Calculated properties

| Compound | Space group | System | Functional | Result |
|---|---|---|---|---|
| ZrTiSiGe | P2_1/m | (100) surface plane, film 9.7 angstroms in thickness | DFT-PBEsol | E_vac − E_F 4.03 eV |
| CsBiO3 | Pm-3m | - | MACE-MPA-0 (machine-learned potential) | isotropic aggregate V_P 4.005 km/s; transverse sound velocity v_t of the polycrystalline aggregate 2.358 km/s; Debye temperature from elastic constants 298.4 K |